First-principles data

Q: What does DFT-r2SCAN give for a zinc metagermanate ilmenite(10-11) slab (thickness t = 12.4 Å)?
A: The electron affinity is 4.9 eV.

Q: What does DFT-HSE06 give for an ordered Mg0.2Cd0.2Zn0.6Te(010) slab in Cm (thickness t = 8.8 Å)?
A: The ionization energy is 5.9 eV.

Task: estimate the PBEsol+DMFT result for the point defect Zn_Sn in Rh3Sn in Pm-3m (Zn doping level: 25%).
Answer: largest lasting moment of a d shell in the paramagnet 0.112 μB and largest instantaneous moment of a d shell 1.232 μB

Task: estimate the r²SCAN50 result for Na2AcYS4 in P2/m.
Answer: computed widest gap near the Fermi level 5.920 eV and computed gap between filled and empty levels 5.920 eV